| Crystal | Symmetry | System | Functional | Remark | Result | experiment |
|---|---|---|---|---|---|---|
| L11 PtCu | R-3m | - | vdW-DF-C09 | - | D(E) averaged from about 0.2 eV below to about 0.2 eV above EF 0.427 states/eV per atom; mean Fermi velocity ⟨vF⟩ 7.462 10⁵ m/s | - |
| ordered Hf0.5Ti0.5SeTe | Pm | isolated sheet, 1 layer thick | r2SCAN+D3(BJ) | - | D(E) averaged from about 0.2 eV below to about 0.2 eV above EF 0.302 states/eV per atom | - |
| HfTe3 | P21/m | - | PBE+D3(BJ) | - | D(E) averaged from about 0.2 eV below to about 0.2 eV above EF 0.331 states/eV per atom | - |
| ScSe | - | (110)-oriented film, t ≈ 12 Å, outermost Se atoms replaced with P | GGA-PBEsol | - | D(E) averaged from about 0.2 eV below to about 0.2 eV above EF 0.606 states/eV per atom | - |
| α-MnTe | - | - | LDA | not the ground state | D(E) averaged from about 0.2 eV below to about 0.2 eV above EF 0.817 states/eV per atom; mean Fermi velocity ⟨vF⟩ 3.742 10⁵ m/s; spin polarization ratio near the Fermi energy -18.95 %; max. atomic spin moment ms 3.971 Bohr magnetons | ordered moment 5 μB (NiAs type, for Mn) |
| Nb2CoCuSn2 (11-20) surface | P3m1 | 4.3 Å thin film | GGA-PBE | - | D(E) averaged from about 0.2 eV below to about 0.2 eV above EF 0.970 states/eV per atom | - |
| YFeNiSi2 (100) surface | I-4m2 | 7.7 Å thin film | GGA-PBEsol | doubtful | D(E) averaged from about 0.2 eV below to about 0.2 eV above EF 0.774 states/eV per atom | - |
| BaSi2 | - | (11-20)-oriented film, ~10 Å thick | WC | - | D(E) averaged from about 0.2 eV below to about 0.2 eV above EF 0.311 states/eV per atom | - |
| ScTaGaAl | - | (110)-oriented film, around 7 Å in thickness, indices relative to the ordered structure's axes | GGA-PBEsol | - | D(E) averaged from about 0.2 eV below to about 0.2 eV above EF 0.944 states/eV per atom | - |
| lautite (CuAsS) | - | (001) surface plane, 5.4 Å thin film | r²SCAN | - | D(E) averaged from about 0.2 eV below to about 0.2 eV above EF 0.283 states/eV per atom | - |
| HgZnSeTe | R3m | - | LDA | doubtful | D(E) averaged from about 0.2 eV below to about 0.2 eV above EF 0.035 states/eV per atom | - |
| In (10-10) surface | P63/mmc | 11.6 Å thin film | PBE+D3 | - | D(E) averaged from about 0.2 eV below to about 0.2 eV above EF 0.467 states/eV per atom | - |
| CuAl | R-3m | - | LDA | - | D(E) averaged from about 0.2 eV below to about 0.2 eV above EF 0.303 states/eV per atom; mean Fermi velocity ⟨vF⟩ 9.745 10⁵ m/s | - |
| ordered Al0.75In0.25 (100) surface | I4/mmm | 10.5 Å thin film | GGA-PBEsol | - | D(E) averaged from about 0.2 eV below to about 0.2 eV above EF 0.456 states/eV per atom | - |
| TiGe2 (010) surface | Immm | 5.3 Å thin film | r²SCAN | - | D(E) averaged from about 0.2 eV below to about 0.2 eV above EF 0.589 states/eV per atom | - |
| ZrV2N3 (10-10) surface | P-3m1 | 7.8 Å thin film | GGA-PBE | - | D(E) averaged from about 0.2 eV below to about 0.2 eV above EF 0.551 states/eV per atom | - |